crystal & symmetry & case & method & remark & result \\
\hline
Sc3RuC4 & Immm & r2SCAN structure, axes a < b < c & r2SCAN with spin–orbit coupling & the lattice has imaginary phonons at 295 K in one or more functionals & ballistic conductance per area (across the (001) plane) 0.140 ×10¹⁵ S/m²; ballistic conductance per area (across the (100) plane) 0.326 ×10¹⁵ S/m²; ballistic conductance per area (across the (010) plane) 0.410 ×10¹⁵ S/m²; ballistic conductance per area (across the (110) plane) 0.324 ×10¹⁵ S/m²; ballistic conductance per area (across the (101) plane) 0.318 ×10¹⁵ S/m²; ballistic conductance per area (across the (011) plane) 0.392 ×10¹⁵ S/m² \\
SrPt₃Al₂ & P6/mmm, No. 191 & - & RPBE & not checked against measurements; the lattice has imaginary phonons at 295 K in one or more functionals & ballistic conductance per area (across the (0001) plane) 0.725 ×10¹⁵ S/m²; ballistic conductance per area (across the (10-10) plane) 0.255 ×10¹⁵ S/m²; ballistic conductance per area (across the (11-20) plane) 0.269 ×10¹⁵ S/m²; ballistic conductance per area (across the (10-11) plane) 0.613 ×10¹⁵ S/m²; ballistic conductance per area (mean over all planes) 0.464 ×10¹⁵ S/m² \\
LuNiB4 & Pbam & r2SCAN structure, axes c < a < b & PBEsol & - & ballistic conductance per area (across the (001) plane) 0.579 ×10¹⁵ S/m²; ballistic conductance per area (across the (100) plane) 0.423 ×10¹⁵ S/m²; ballistic conductance per area (across the (010) plane) 0.303 ×10¹⁵ S/m²; ballistic conductance per area (across the (110) plane) 0.393 ×10¹⁵ S/m²; ballistic conductance per area (across the (101) plane) 0.550 ×10¹⁵ S/m²; ballistic conductance per area (across the (011) plane) 0.567 ×10¹⁵ S/m² \\
MgCuSn & F-43m, No. 216 & r2SCAN-optimized geometry & r2SCAN with spin–orbit coupling & - & ballistic conductance per area (across the (001) plane) 0.685 ×10¹⁵ S/m²; ballistic conductance per area (across the (110) plane) 0.675 ×10¹⁵ S/m²; ballistic conductance per area (across the (111) plane) 0.703 ×10¹⁵ S/m² \\
LaRhSi & P2₁3, No. 198 & r2SCAN-optimized geometry & r2SCAN with spin–orbit coupling & - & ballistic conductance per area (across the (001) plane) 0.194 ×10¹⁵ S/m²; ballistic conductance per area (across the (110) plane) 0.196 ×10¹⁵ S/m²; ballistic conductance per area (across the (111) plane) 0.201 ×10¹⁵ S/m² \\
CaRh₂Ge₂ & I4/mmm, No. 139 & - & RPBE & not checked against measurements & ballistic conductance per area (across the (001) plane) 0.467 ×10¹⁵ S/m²; ballistic conductance per area (across the (100) plane) 0.365 ×10¹⁵ S/m²; ballistic conductance per area (across the (110) plane) 0.368 ×10¹⁵ S/m²; ballistic conductance per area (across the (101) plane) 0.388 ×10¹⁵ S/m²; ballistic conductance per area (across the (111) plane) 0.375 ×10¹⁵ S/m²; ballistic conductance per area (mean over all planes) 0.403 ×10¹⁵ S/m² \\
D022-TiGa3 & I4/mmm & r2SCAN structure & HSE06 & - & ballistic conductance per area (across the (001) plane) 0.491 ×10¹⁵ S/m²; ballistic conductance per area (across the (100) plane) 0.540 ×10¹⁵ S/m²; ballistic conductance per area (across the (110) plane) 0.498 ×10¹⁵ S/m²; ballistic conductance per area (across the (101) plane) 0.543 ×10¹⁵ S/m²; ballistic conductance per area (across the (111) plane) 0.502 ×10¹⁵ S/m² \\
Hf₂Pd & Fd-3m, No. 227 & r2SCAN-optimized geometry & r2SCAN with spin–orbit coupling & it has a gap, or nearly one, in some functional, so may be no metal & ballistic conductance per area (across the (001) plane) 0.278 ×10¹⁵ S/m²; ballistic conductance per area (across the (110) plane) 0.267 ×10¹⁵ S/m²; ballistic conductance per area (across the (111) plane) 0.270 ×10¹⁵ S/m² \\
Sc₅Re₂C₇ & Cmmm, No. 65 & r2SCAN-relaxed structure, c < a < b & r2SCAN with spin–orbit coupling & - & ballistic conductance per area (across the (001) plane) 0.262 ×10¹⁵ S/m²; ballistic conductance per area (across the (100) plane) 0.352 ×10¹⁵ S/m²; ballistic conductance per area (across the (010) plane) 0.0831 ×10¹⁵ S/m²; ballistic conductance per area (across the (110) plane) 0.310 ×10¹⁵ S/m²; ballistic conductance per area (across the (101) plane) 0.290 ×10¹⁵ S/m²; ballistic conductance per area (across the (011) plane) 0.258 ×10¹⁵ S/m² \\
hexagonal barium titanium selenide & - & r2SCAN-optimized geometry & r²SCAN & without dispersion, so weakly bound layers or chains may lie too far apart & ballistic conductance per area (across the (0001) plane) 0.0997 ×10¹⁵ S/m²; ballistic conductance per area (across the (10-10) plane) 0.0525 ×10¹⁵ S/m²; ballistic conductance per area (across the (11-20) plane) 0.0528 ×10¹⁵ S/m²; ballistic conductance per area (across the (10-11) plane) 0.0828 ×10¹⁵ S/m² \\
Li₄La₃Ge₄ & Immm, No. 71 & relaxed using the r2SCAN functional, a the shortest axis and c the longest & HSE06 & - & ballistic conductance per area (across the (001) plane) 0.174 ×10¹⁵ S/m²; ballistic conductance per area (across the (100) plane) 0.266 ×10¹⁵ S/m²; ballistic conductance per area (across the (010) plane) 0.135 ×10¹⁵ S/m²; ballistic conductance per area (across the (110) plane) 0.246 ×10¹⁵ S/m²; ballistic conductance per area (across the (101) plane) 0.263 ×10¹⁵ S/m²; ballistic conductance per area (across the (011) plane) 0.164 ×10¹⁵ S/m² \\
body-centered cubic rubidium & - & r2SCAN-optimized geometry & r²SCAN & - & ballistic conductance per area (across the (001) plane) 0.285 ×10¹⁵ S/m²; ballistic conductance per area (across the (110) plane) 0.283 ×10¹⁵ S/m²; ballistic conductance per area (across the (111) plane) 0.284 ×10¹⁵ S/m² \\